Simulation summary

Within r²SCAN+rVV10, a surface Ir atom (bonded to 9 Ir, and to Br of the adsorbate; 0.1 Å above the adsorbate-free surface's top heavy atom; one of 3 alike) beside intact adsorbed SiBr4 on adsorbate-free Ir(111) (areal coverage of 0.98 per square nanometer) (remark: at best metastable, as a reacted form is lower) is found to have a shortest bond length Ir-Ir of 2.70 Å, a longest bond length Ir-Ir of 2.74 Å and a bond length Ir-Br (to the adsorbate) of 2.51 Å.